c-[CCH(O)CHCHCH]* + O* → c-[CCCH(O)CHCH]* + OH* on Ru(10-15); harmonic transition-state theory on rev-vdW-DF2 (remark: this method missed its lab check on barriers); log10 of the site-normalized forward rate constant in s⁻¹ at unit coverages, 200 °C -2.2; log10 of the site-normalized forward rate constant in s⁻¹ at unit coverages, 300 °C 0.4; log10 of the site-normalized forward rate constant in s⁻¹ at unit coverages, 400 °C 2.3; log10 k_b (s⁻¹ per site, unit coverages) at 300 °C 1.8
dissociation of adsorbed CNH2 into adsorbed CNH and an adsorbed H atom on Si-terminated MnP-type RhSi(011) (axes b < a < c); harmonic transition-state theory on RPBE//rev-vdW-DF2; base-10 logarithm of the forward reaction rate constant in s⁻¹ at 200 °C 2.6; base-10 logarithm of the forward reaction rate constant in s⁻¹ at 300 °C 4.4; base-10 logarithm of the forward reaction rate constant in s⁻¹ at 400 °C 5.7; log10 k_b (s⁻¹ per site, unit coverages) at 300 °C 3.9
reaction Ir(CH2CHCHCH2)(Cp)* → Ir(cyclo[CCHCHCHCH])(CH2CHCHCH2)* + H* on Ir(111); harmonic transition-state theory on r2SCAN+rVV10//rev-vdW-DF2 (remark: the same calculation in rev-vdW-DF2 missed its lab check on barriers); base-10 logarithm of the forward reaction rate constant in s⁻¹ at 200 °C 10.7; base-10 logarithm of the forward reaction rate constant in s⁻¹ at 300 °C 11.3; base-10 logarithm of the forward reaction rate constant in s⁻¹ at 400 °C 11.7; log10 k_b (s⁻¹ per site, unit coverages) at 300 °C -20.1; log10 of the reactive uptake coefficient per gas-surface collision at T = 300 °C 0.0
reaction TiCpN* + H* → TiN* + CpH* on N/Ti-terminated TiN(100); harmonic transition-state theory on r2SCAN+rVV10//rev-vdW-DF2 (remark: the same calculation in rev-vdW-DF2 missed its lab check on barriers; only an estimate, as no saddle converged); log10 of the site-normalized forward rate constant in s⁻¹ at unit coverages, 200 °C -12.4; log10 of the site-normalized forward rate constant in s⁻¹ at unit coverages, 300 °C -7.9; log10 of the site-normalized forward rate constant in s⁻¹ at unit coverages, 400 °C -4.7; log10 k_b (s⁻¹ per site, unit coverages) at 300 °C 11.8
surface dissociation step C2H6(ad) → 2 CH3(ad) on molybdenum(111); harmonic transition-state theory on RPBE//rev-vdW-DF2 (remark: the reactant is unbound in this method, so this means little); base-10 logarithm of the forward reaction rate constant in s⁻¹ at 200 °C -7.7; base-10 logarithm of the forward reaction rate constant in s⁻¹ at 300 °C -4.2; base-10 logarithm of the forward reaction rate constant in s⁻¹ at 400 °C -1.6
the reaction RhHF5* + H* → RhF5* + H2* on Rh(111); harmonic transition-state theory on optB88-vdW//rev-vdW-DF2 (remark: the same calculation in rev-vdW-DF2 missed its lab check on barriers; only an estimate, as no saddle converged); log10 of the site-normalized forward rate constant in s⁻¹ at unit coverages, 200 °C 7.1; log10 of the site-normalized forward rate constant in s⁻¹ at unit coverages, 300 °C 8.2; log10 of the site-normalized forward rate constant in s⁻¹ at unit coverages, 400 °C 8.9; log10 k_b (s⁻¹ per site, unit coverages) at 300 °C 3.9
NH2_ads → NH_ads + H_ads on aluminum-terminated theta-phase CuAl2(001); harmonic transition-state theory on RPBE//rev-vdW-DF2; base-10 logarithm of the forward reaction rate constant in s⁻¹ at 200 °C 1.7; base-10 logarithm of the forward reaction rate constant in s⁻¹ at 300 °C 3.8; base-10 logarithm of the forward reaction rate constant in s⁻¹ at 400 °C 5.2; log10 k_b (s⁻¹ per site, unit coverages) at 300 °C 1.1
elementary step SiCH3* + H* → CH4* + Si* on Mo3Si(110) with Si termination; harmonic transition-state theory on rev-vdW-DF2 (remark: this method missed its lab check on barriers); log10 of the site-normalized forward rate constant in s⁻¹ at unit coverages, 200 °C -5.4; log10 of the site-normalized forward rate constant in s⁻¹ at unit coverages, 300 °C -2.2; log10 of the site-normalized forward rate constant in s⁻¹ at unit coverages, 400 °C 0.1; log10 k_b (s⁻¹ per site, unit coverages) at 300 °C -5.2
SiH3N(CH3)2* → SiH2N(CH3)2* + H* on the Si-terminated (10-11) surface of hexagonal MoSi2; harmonic transition-state theory on RPBE//rev-vdW-DF2 (remark: the reactant is unbound in this method, so this means little); base-10 logarithm of the forward reaction rate constant in s⁻¹ at 200 °C 4.2; base-10 logarithm of the forward reaction rate constant in s⁻¹ at 300 °C 5.4; base-10 logarithm of the forward reaction rate constant in s⁻¹ at 400 °C 6.2
CH3C(C)CCH2* → CH3CC* + CH2C* step on ruthenium/silicon-terminated CsCl-type RuSi(110); harmonic transition-state theory on rev-vdW-DF2 (remark: this method missed its lab check on barriers); base-10 logarithm of the forward reaction rate constant in s⁻¹ at 200 °C 2.4; base-10 logarithm of the forward reaction rate constant in s⁻¹ at 300 °C 4.4; base-10 logarithm of the forward reaction rate constant in s⁻¹ at 400 °C 5.9; log10 k_b (s⁻¹ per site, unit coverages) at 300 °C 7.2
formation of Ta(NH2)F3* and HF* from Ta(NH2)F4* and H* on the nitrogen-terminated (10-11) facet of ε-TaN; harmonic transition-state theory on optB88-vdW//rev-vdW-DF2 (remark: the same calculation in rev-vdW-DF2 missed its lab check on barriers; a reactant or product has no intact minimum); log10 of the site-normalized forward rate constant in s⁻¹ at unit coverages, 200 °C -12.7; log10 of the site-normalized forward rate constant in s⁻¹ at unit coverages, 300 °C -8.1; log10 of the site-normalized forward rate constant in s⁻¹ at unit coverages, 400 °C -4.9
elementary step *AlH(Me-amd) → *AlH + *Me-amd on the Al/Sc termination of Al3Sc(111), Me-amd: N,N'-dimethylacetamidinate; harmonic transition-state theory on optB88-vdW//rev-vdW-DF2 (remark: the same calculation in rev-vdW-DF2 missed its lab check on barriers; DFT didn't follow the whole path); base-10 logarithm of the forward reaction rate constant in s⁻¹ at 200 °C 5.3; base-10 logarithm of the forward reaction rate constant in s⁻¹ at 300 °C 6.3; base-10 logarithm of the forward reaction rate constant in s⁻¹ at 400 °C 7.1; log10 k_b (s⁻¹ per site, unit coverages) at 300 °C 9.5
the reaction CH2CHC* → CHCHC* + H* on Si-terminated PtSi(011) (axes b < a < c); harmonic transition-state theory on rev-vdW-DF2 (remark: this method missed its lab check on barriers); base-10 logarithm of the forward reaction rate constant in s⁻¹ at 200 °C -1.3; base-10 logarithm of the forward reaction rate constant in s⁻¹ at 300 °C 1.2; base-10 logarithm of the forward reaction rate constant in s⁻¹ at 400 °C 2.9; log10 k_b (s⁻¹ per site, unit coverages) at 300 °C 4.6
the reaction Ti(N(CH3)2)* → Ti(CH3NCH2)* + H* on Si-terminated C54-TiSi2(111); harmonic transition-state theory on RPBE//rev-vdW-DF2 (remark: the barrier may be too low, as DFT didn't follow the whole path); base-10 logarithm of the forward reaction rate constant in s⁻¹ at 200 °C 1.1; base-10 logarithm of the forward reaction rate constant in s⁻¹ at 300 °C 3.1; base-10 logarithm of the forward reaction rate constant in s⁻¹ at 400 °C 4.5; log10 k_b (s⁻¹ per site, unit coverages) at 300 °C 9.1
scission of CH3CHCH3* into CH3CHCH2* and H* on γ-TiAl(110) terminated by Al; harmonic transition-state theory on r2SCAN+rVV10//rev-vdW-DF2 (remark: the same calculation in rev-vdW-DF2 missed its lab check on barriers; the slab's lower magnetic state isn't used); base-10 logarithm of the forward reaction rate constant in s⁻¹ at 200 °C 3.8; base-10 logarithm of the forward reaction rate constant in s⁻¹ at 300 °C 5.3; base-10 logarithm of the forward reaction rate constant in s⁻¹ at 400 °C 6.5; log10 k_b (s⁻¹ per site, unit coverages) at 300 °C 3.4
the reaction C2H6* → 2 CH3* on Co/Si-terminated CoSi(100); harmonic transition-state theory on rev-vdW-DF2 (remark: this method missed its lab check on barriers); base-10 logarithm of the forward reaction rate constant in s⁻¹ at 200 °C -10.6; base-10 logarithm of the forward reaction rate constant in s⁻¹ at 300 °C -6.6; base-10 logarithm of the forward reaction rate constant in s⁻¹ at 400 °C -3.8; log10 k_b (s⁻¹ per site, unit coverages) at 300 °C -6.1; log10 of the reactive uptake coefficient per gas-surface collision at T = 300 °C -18.3
the reaction AlHF* → AlH* + F* on Al-terminated Al3Ta(110); harmonic transition-state theory on r2SCAN+rVV10//rev-vdW-DF2 (remark: the same calculation in rev-vdW-DF2 missed its lab check on barriers); base-10 logarithm of the forward reaction rate constant in s⁻¹ at 200 °C 5.0; base-10 logarithm of the forward reaction rate constant in s⁻¹ at 300 °C 6.5; base-10 logarithm of the forward reaction rate constant in s⁻¹ at 400 °C 7.5; log10 k_b (s⁻¹ per site, unit coverages) at 300 °C 13.1
the reaction Al(CH3)3* → Al(CH3)2* + CH3* on Al-terminated RuAl(100) precovered with 1.9 tmm per nm², 1.07 nm² cell, tmm: trimethylenemethane; harmonic transition-state theory on rev-vdW-DF2 (remark: this method missed its lab check on clean surfaces' barriers; may be too fast, as any rise to the separated fragments isn't counted); base-10 logarithm of the forward reaction rate constant in s⁻¹ at 200 °C 1.2; base-10 logarithm of the forward reaction rate constant in s⁻¹ at 300 °C 3.3; base-10 logarithm of the forward reaction rate constant in s⁻¹ at 400 °C 4.7; base-10 logarithm of the reaction probability per incident gas molecule at 300 °C, if not blocked by the layer -3.4
reaction Ni(CH3N(CH2)CH2CH(CH3)O)* → Ni* + CH3N(CH2)CH2CH(CH3)O* on Ni-terminated δ-Ni2Si(100) (axes b < a < c); harmonic transition-state theory on r2SCAN+rVV10//rev-vdW-DF2 (remark: the same calculation in rev-vdW-DF2 missed its lab check on barriers; the barrier may be too low, as DFT didn't follow the whole path; DFT didn't follow the whole path); base-10 logarithm of the forward reaction rate constant in s⁻¹ at 200 °C 2.9; base-10 logarithm of the forward reaction rate constant in s⁻¹ at 300 °C 4.7; base-10 logarithm of the forward reaction rate constant in s⁻¹ at 400 °C 5.9; log10 k_b (s⁻¹ per site, unit coverages) at 300 °C 3.1
*CH3CHC → *CH2CHC + *H on TaSi2(10-12) (Si-terminated); harmonic transition-state theory on r2SCAN+rVV10//rev-vdW-DF2 (remark: the same calculation in rev-vdW-DF2 missed its lab check on barriers); base-10 logarithm of the forward reaction rate constant in s⁻¹ at 200 °C 3.7; base-10 logarithm of the forward reaction rate constant in s⁻¹ at 300 °C 5.3; base-10 logarithm of the forward reaction rate constant in s⁻¹ at 400 °C 6.4
the reaction CH3CH(CH3)NCH2* → CH3CH(CH3)NCH* + H* on Ni(111); harmonic transition-state theory on RPBE//rev-vdW-DF2; base-10 logarithm of the forward reaction rate constant in s⁻¹ at 200 °C 11.3; base-10 logarithm of the forward reaction rate constant in s⁻¹ at 300 °C 11.6; base-10 logarithm of the forward reaction rate constant in s⁻¹ at 400 °C 11.9; log10 k_b (s⁻¹ per site, unit coverages) at 300 °C 7.0; log10 of the reactive uptake coefficient per gas-surface collision at T = 300 °C -5.8
the reaction CCCCC* → CCCC* + C* on Al/Ni-terminated NiAl(110); harmonic transition-state theory on rev-vdW-DF2 (remark: this method missed its lab check on barriers); base-10 logarithm of the forward reaction rate constant in s⁻¹ at 200 °C -4.0; base-10 logarithm of the forward reaction rate constant in s⁻¹ at 300 °C -1.1; base-10 logarithm of the forward reaction rate constant in s⁻¹ at 400 °C 1.0; log10 k_b (s⁻¹ per site, unit coverages) at 300 °C 3.4
breakdown of the cyclopentadienyl complex Al(N(CH3)2)2(Cp) into Al(N(CH3)2)(Cp) and N(CH3)2 (all adsorbed) on the aluminum/cobalt-terminated (110) face of CoAl; harmonic transition-state theory on r2SCAN+rVV10//rev-vdW-DF2 (remark: the same calculation in rev-vdW-DF2 missed its lab check on barriers; the program warned about an electronic state; the slab's lower magnetic state isn't used); base-10 logarithm of the forward reaction rate constant in s⁻¹ at 200 °C 6.1; base-10 logarithm of the forward reaction rate constant in s⁻¹ at 300 °C 7.4; base-10 logarithm of the forward reaction rate constant in s⁻¹ at 400 °C 8.4